First-principles data

Formula, Space group, System, Method, Remark, Result, expt.
SnCSi₂O₈, P3m1, at a pressure of 4.5 GPa, PBEsol, -, volumetric strain -3.002 %, -
LiNbO3-type MgTiO3, R3c, -, PBE+U, -, computed Eg 3.45 eV, "MgTiO3 (geikielite, R-3): band gap = 3.7 eV"
Al₃B₅Si, Amm2, -, RPBE, -, density of states N(E) averaged over approximately EF ± 0.2 eV 0.182 states/eV per atom, -
hexagonal sodium antimonide, -, (0001)-plane biaxial strain: -0.8%, PBEsol, -, E(ε) − E(0) 0.697 meV atom⁻¹; half-trace of the in-plane stress tensor (compression negative) -0.457 GPa, -
Si₂CGe, P3m1, (101̄0)-plane biaxial strain: +2%, PBE, -, cell length c 6.099 Å; crystallographic density Dx 3.680 g/cc; mean NN distance 2.060 Å; shortest Si–X distance (X in the first shell) 1.941 Å; largest Si–ligand distance in the first coordination shell 2.090 Å; strain perpendicular to the (101̄0) plane -1.845 %, -
Bi4O4Cl3Br, Amm2, -, HSE06@PBE, -, computed lowest direct bandgap 3.430 eV, -
4H-SiC, P63mc, +2.4% biaxial strain in the (0001) plane, PBE, -, E(ε) − E(0) 20.61 meV atom⁻¹; half-trace of the in-plane stress tensor (compression negative) 12.57 GPa, -
TaNbO5, Amm2, -, HSE06, "doubtful: the cells may differ in a second way, such as a distortion that only some of them made, so their differences needn't come from the stated change", computed Eg 2.99 eV, -
wolframite nickel(II) tungstate, -, NSP calculation, LDA, doubtful: it includes the strain energy of another functional's geometry, ΔE relative to the ferromagnetic (FM) start 207.0 meV per Ni atom, -
Hf₄SiC, Imma, -, r2SCAN, doubtful: it includes the strain energy of another functional's geometry, formation energy -0.41 eV atom⁻¹, -
ScTaC2, R-3m, -, PBE, -, average volume per atom 11.7 Å³ per atom, -
B1 lead(II) selenide, -, -, vdW-DF-cx, -, bulk modulus B 54 GPa, "bulk modulus = 54 GPa (cubic, from elastic constants)"